Simulation summary

Q: What does PET-OMAD-S (machine-learned potential) give for Sc3ZnGa2 in P4/mmm?
A: The Hill shear modulus is 43.29 GPa, the Hill Young's modulus EH is 110.2 GPa, the C11 is 107.5 GPa, the C12 is 65.16 GPa, the C13 is 69.05 GPa and the C33 is 103.7 GPa.